Within rev-vdW-DF2 with spin-orbit coupling, an antiparallel bilayer of Sb2Te3 in AbCaB CbAcB stacking (sites lettered from the bottom, anions in capitals) (remark: not checked against measurements; rough, as the gap is nearly or fully closed) is found to have a VBM relative to the vacuum level above (at 0.08 of the way from Γ to K) of -4.819 eV, a VBM weight on layer 1 from the bottom of 52 %, a VBM weight on layer 2 from the bottom of 48 %, a zone-center conduction-band minimum (CBM) measured from the upper-surface vacuum level of -4.693 eV, a share of the CBM partial charge density in layer 1 from the bottom of 60 % and a share of the CBM partial charge density in layer 2 from the bottom of 40 %.

CH3OH* dissociation into CH3O* + H* on the Rh(211) surface at an acac coverage of 1.7 nm⁻² (1.78 nm² cell, acac: acetylacetonate) was studied in rev-vdW-DF2 (remark: this method missed its lab check on clean surfaces' barriers; the barrier may be too high, as the path starts above the reactants' lowest state; the clean surface's cell may differ in width), where its change in apparent activation energy relative to the clean surface, both measured from the gas phase equals 0.08 eV.

Vacancy-mediated Mn diffusion in iridium oxide (IrO2) (P42/mnm, No. 136) (occupying the Ir lattice site, associated with a missing Ir atom) was studied in optB86b-vdW on r2SCAN geometries (remark: not checked against measurements), where its E_b(solute–vacancy), with E_b > 0 for attraction equals 0.08 eV.

Within ωB97X-D3(BJ), the reaction of AlH(CH3)2 with H2O2 to form AlH(CH3)(OOH) and CH4 in the gas phase is found to have a 298 K reaction entropy at 1 bar of -37.7 J/(mol K) and a reaction zero-point energy change ΔE_ZPE of 3.5 kJ mol⁻¹.

Within transition-state theory on PBEsol with r2SCAN+rVV10's prefactor, a single Zn adatom on W(100) (remark: the same calculation in r2SCAN+rVV10 missed its lab check on barriers) is found to have a k_hop,2 per path, second-easiest direction (T = 25 °C) of 0.0016 s⁻¹, a k_hop,2 per path, second-easiest direction (T = 100 °C) of 2.2 s⁻¹, a k_hop,2 per path, second-easiest direction (T = 250 °C) of 8500 s⁻¹ and a k_hop,2 per path, second-easiest direction (T = 400 °C) of 840000 s⁻¹.

Si3H8(ads) → SiH3SiH2(ads) + SiH3(ads) on Si-terminated MoSi2(112) (tetragonal phase) precovered with 8.1×10¹⁴ Cl atoms/cm² (in-plane cell area 1.24 nm²) was studied in harmonic transition-state theory on optB88-vdW//rev-vdW-DF2 (remark: the same calculation in rev-vdW-DF2 missed its lab check on clean surfaces' barriers; the surface itself rearranges; the layer rearranges into a higher form than its reference, and a lower one may exist; the layer has a lower arrangement that the search missed; may include a further rebuilding of the surface; DFT didn't follow the whole path), where its 300 °C reverse rate constant per site at unit coverages, log10(k/s⁻¹) equals -4.8.

Within PBEsol + transition-state theory with r2SCAN vibrations, Al6Re intermetallic (Cmcm, No. 63) (off-stoichiometric, +0.2 at.% Al) (remark: the same calculation in r2SCAN missed its lab check on diffusion in compounds; a lower path may exist; may depend on the cell's size) is found to have an Arrhenius activation energy of the c-axis mass-transport diffusion coefficient of Re (not the tracer coefficient) at 300 °C of 3.82 eV, a log10 D_Re (cm²/s) at 100 °C, ∥ c, net transport, not tracer of -54.2, a log10 D_Re (cm²/s) at 300 °C, ∥ c, net transport, not tracer of -36.2 and a log10 D_Re (cm²/s) at 400 °C, ∥ c, net transport, not tracer of -31.2.

Within r2SCAN+rVV10, a vacuum-separated ZrO2 (100) slab containing 6 cation planes and constructed from the non-centrosymmetric orthorhombic structure (space group Pca2_1) (polar axis c, 1×2 cell, bare, doped with 1 Al for Zr and 1 F for O per 51 Å² cell, dopants in the middle layers) (remark: not checked against measurements; the doped film is only metastable) is found to have a dopant-induced mean bond-vector change of cation layer 1 (counted from each surface and averaged over both faces) of 0.06 Å, a dopant-induced mean bond-vector change of cation layer 2 (counted from each surface and averaged over both faces) of 0.10 Å and a dopant-induced mean bond-vector change of cation layer 3 (counted from each surface and averaged over both faces) of 0.16 Å.

Within HISS, an interstitial H atom close to the interface of a-Al2O3 with bixbyite-type In2O3(001) (2.6 Å into the bixbyite In2O3 from interface 2, bonded to 1 O at charge +1, bonded to 1 Al + 1 In at charge -1) (remark: one site in one model; one charge is only metastable; the same calculation in HSE06 missed its lab check) is found to have a thermodynamic charge transition level ε(+1/0) above the valence-band maximum of bixbyite In2O3 of 6.07 eV.

Within r2SCAN+rVV10, a short-circuited TiN(111)/Al0.67Sc0.33N(0001)/TiN(111) capacitor with a wurtzite film and Ti-terminated electrodes (8 cation planes thick, ordered alloy with zigzag chains of the rarer cation, rock-salt TiN strained to fit the film, abrupt single-domain model, with Ru in place of the metal of the electrode's first plane at its top interface) (remark: not checked against measurements; the electrode is strained by up to 5.6%; an electrode reconstructed; such voltages were far off in lab checks, mostly with the wrong sign) is found to have a V_bi at D = 0 (top electron barrier minus bottom) of 0.55 V.

Within r2SCAN+rVV10, an uncharged 180° domain wall in a CuInP2S6-type monolayer of CuSbP2S6 (started between two rows of mobile ions, two walls per 2 cells) (remark: not checked against measurements; the wall may be at a saddle, and functionals differ widely) is found to have a DW energy E_DW (negative if the striped state is preferred) of -0.54 meV/Å and a peak polar displacement between the walls normalised to that of the uniformly polarised layer of 0.97.

Within r2SCAN with a full core hole, the O atom (of those within 4 Å) whose 1s level changes most at an O vacancy (charge +2) in InGaZnO4 with an amorphous structure (remark: such values missed their lab check; a learned potential made the glass; some sites include a lasting rearrangement of the glass) is found to have an O K-edge onset for O bonded to 1 In + 1 Ga + 2 Zn (σ = 0.25 Mb, 1 eV broadening, calibrated to expt. ZnO peak, avg. of 11 sites) of 532.20 eV, an O K-edge NEXAFS centroid position (528 to 548 eV, broadened by 1 eV, energy axis calibrated on the experimental ZnO peak, mean of 71 absorbing sites) of 538.46 eV, an O K-edge absorption centroid (528–548 eV, 1 eV broadening, calibrated to the measured ZnO peak, minimum over 71 sites) of 537.96 eV, a highest of 71 site-resolved oxygen K-edge absorption centroids (taken from 528 to 548 eV, spectra broadened by 1 eV and calibrated to the experimental ZnO peak) of 539.05 eV and a site-to-site variation (1σ) in the O K-edge XAS centroid energy across 71 sites of 0.26 eV.

Within RPBE on rescaled r2SCAN geometries, a free-standing 0.64 nm diameter [001] nanowire of Cu3Al (Pmmn) (with the a axis shorter than b, 12 atoms per repeat, as Al3Cu9) (remark: not checked against measurements; partly reconstructed from the ideal cut) is found to have an energy ΔE above the bulk crystalline phase (T = 0 K) of 0.733 eV per atom and an excess energy per unit nominal surface area at 0 K of 1.49 J m⁻².

Within LDA on r2SCAN+rVV10 geometries, a free-standing (011) film of 8 cation layers cut from polar orthorhombic (Pca21) HfO2 (polar axis c, bare) (remark: not checked against measurements) is found to have a ΔE_bulk of the parent phase relative to the m-phase (P21/c) of 48.6 meV per cation.

The band of the rock of CH3 bonded to N (the lower in wavenumber of 2 such; one mode per cell) at the reacting site after the step (O)2Hf(NEtMe)2* + H2O → (O)2Hf(NEtMe)(OH)* + HNEtMe (earlier: Hf(NEtMe)4 binds at O-H and loses NEtMe as HNEtMe, then the grafted group loses NEtMe as HNEtMe to another O-H) on a-SiO2 with 4.1 surface OH sites per nm² (in-plane cell area of 1.5 nm²) was studied in r2SCAN+rVV10 (remark: one small patch, and a learned potential made the glass; the product may have lower forms), where its contribution of the assigned motion to the band equals 73 %.

Within r2SCAN+rVV10//rev-vdW-DF2, the reaction Cu(hfac)(cod)(g) + 8/3 NH3(g) → Cu(s) + cod(g) + 3/2 C2H2(g) + 2 CO(g) + 4/3 N2(g) + 6 HF(g) (cod: 1,5-cyclooctadiene, hfac: hexafluoroacetylacetonate) (remark: this method missed its lab check, putting depositions too far uphill) is found to have a reaction energy from total electronic energies of 5.64 eV, a Δ_rG at 200 °C, p_i = 1 bar for every gas of -1.09 eV, a Δ_rG at 300 °C, p_i = 1 bar for every gas of -2.34 eV and a Δ_rG at 400 °C, p_i = 1 bar for every gas of -3.60 eV.